* reaction Ru(CH2CHCHCH2)(PhEt)* → Ru(CH2CHCHCH2)* + PhEt* on Ru(0001) precovered with 0.6 PhEt per nm², 1.59 nm² cell, PhEt: ethylbenzene: optB88-vdW//rev-vdW-DF2 (remark: the same calculation in rev-vdW-DF2 missed its lab check on clean surfaces' barriers; the clean surface was searched harder than the layer; the top lies below the separated reactants or products) energy of the transition state less that on the clean surface, both relative to the gas -0.06 eV
* non-crystalline In-Zn oxide of metal composition In:Zn = 1:2, O atom (bonded to 2 In and 2 Zn; 3.96 Å from the defect) at an O vacancy with two H 4.1 and 4.2 Å away (charge 0; as two H on metals; the missing O was bonded to 4 In; the metals nearest to the vacant site are In at 2.3 Å, In at 2.6 Å, In at 2.6 Å, In at 2.8 Å and Zn at 3.0 Å): DFT-r2SCAN (remark: such values missed their lab check; a learned potential made the glass) quadrupole coupling C_Q of ¹⁷O -2.47 MHz, field-gradient asymmetry η 0.81
* vacancy-compensated Ca-doped Pca2₁ ZrO<sub>2</sub>, Ca on 6.25% of cation sites and vacancies on 3.12% of O sites, on a (111) polar-phase template at 0% epitaxial strain, in its own energetically favored orientation, one Zr<sub>30</sub>Ca<sub>2</sub>O<sub>62</sub> quasirandom configuration: r2SCAN+rVV10 (remark: not checked against measurements; the best-oriented polar phase is strongly distorted) shortest edge of the pseudocubic cell 5.096 Å, middle edge of the pseudocubic cell 5.147 Å, longest edge of the pseudocubic cell 5.216 Å
* wurtzite AlN with Mg on 8.33% of the cation sites and Zr on 8.33% of the cation sites, (0001) film at 0% biaxial strain, one quasi-random Al40Mg4Zr4N48 cell, lowest unconstrained path found for polarization reversal in 48 formula units: HSE06 on r2SCAN+rVV10 geometries (remark: not checked against measurements) switching barrier 80.0 meV per formula unit
* first transition state in the aqueous cleavage of the Si-O bond of Si(OH)2-O in the ring Si(OH)2O(SiH2O)3 (a cluster model of SiO2) by F⁻ with NH4⁺, 3 further explicit waters, etchant at 1 mol/L, its parts already together, associative path; at this point: Si-F forms: ωB97M-V/SMD//B3LYP-D4 Si-O Wiberg bond order (bond to the leaving group) 0.64, intrinsic atomic orbital charge on the central Si 1.91 e, intrinsic atomic orbital charge on the leaving O -1.02 e, Si-F Wiberg bond order (forming bond) 0.20
* bare NiAl(110), ordered monolayer of C6H6O (R-OH → RO* + ½ H2, R = phenyl): BEEF-vdW on rev-vdW-DF2 geometries (remark: not checked against measurements; a small difference, which magnifies errors) reaction energy per added molecule (on going from 3.46 to 4.33 per nm², negative if favourable) -1.1 eV
* RuO<sub>4</sub> adsorbed on the clean m-HfO<sub>2</sub>(001) surface, not dissociated, surface concentration 0.95E14 cm-2: rev-vdW-DF2//r2SCAN+rVV10 (remark: not checked against measurements; the surface is metastable, as it has a lower form; a bond of the surface opens) adsorption energy (negative if bound) -2.20 eV
* amorphous Na2Si2O5, reaction Si-O + HF → Si-F + H-O of one molecule with one Si-O bond, at one 1.61 Å bond picked as typical, with the attacked Si bonded to 4 O, and the leaving O to 2 Si at an angle of 162° to the bond: r2SCAN+rVV10 (remark: barely checked against measurements; a learned potential made the glass; other bonds change too; probably about 0.2 eV too low, to judge by coupled cluster on molecules; the search is unsure in glasses with a metal; includes the molecule's move from another atom, where it may react more easily; leaves out any barrier to the bond's final parting; a higher saddle may lie on the way) activation barrier (from the molecule's lowest state beside the bond) 0.97 eV